First-principles data

HfTi4Sn (P6/mmm) by r2SCAN => mean interband ε2 from 800 to 2500 nm 35
Pd$_2$Y$_3$Ge$_4$ (C2/m, monoclinic) by r2SCAN => mean interband ε2 from 800 to 2500 nm 27
CaSrGe$_2$ (Pmc2$_1$, orthorhombic) by r2SCAN => mean interband ε2 from 800 to 2500 nm 8.2
Mg$_5$Ca$_2$P$_3$N$_2$ (I4/mmm, tetragonal) by r2SCAN => mean interband ε2 from 800 to 2500 nm 6.9
VTa$_3$Ba$_4$O$_{12}$ (Im$\bar{3}$m, cubic) by r2SCAN+U => mean interband ε2 from 800 to 2500 nm 0.61
Pt$_5$CaAs$_2$ (Immm, orthorhombic) by r2SCAN => mean interband ε2 from 800 to 2500 nm 35
Zn$_4$Ru (I4/m, tetragonal) by r2SCAN => mean interband ε2 from 800 to 2500 nm 30
Ca2RhPtSn4 (Amm2) by r2SCAN => mean interband ε2 from 800 to 2500 nm 24
Al$_4$Co$_2$HfSc (Amm2, orthorhombic) by r2SCAN => mean interband ε2 from 800 to 2500 nm 31
Ir2ZnSi (Cmcm) by r2SCAN => mean interband ε2 from 800 to 2500 nm 26
AuMoHf$_2$ (P4/mmm, tetragonal) by r2SCAN => mean interband ε2 from 800 to 2500 nm 29
ZnAu$_6$Hf$_2$ (C2/m, monoclinic) by r2SCAN => mean interband ε2 from 800 to 2500 nm 30